Calculated properties

At the r2SCAN meta-GGA level, a Zn atom (bonded to 3 O and 1 H; to 4 O without the defect; 1.78 Å from the defect) at an O vacancy holding two H (charge 0; as two H on metals; the missing O was bonded to 2 In, 1 Ga and 1 Zn; nearest metals Ga at 1.7 Å, Zn at 2.1 Å, In at 2.5 Å, In at 2.8 Å and Ga at 2.9 Å) in low-density amorphous InGaZnO4 (5.53 g/cm³) (remark: such values missed their lab check; a learned potential made the glass; the sign means little, as η is near 1) shows a zinc-67 quadrupolar coupling C_Q of 24.6 MHz and a η (EFG) of 0.94.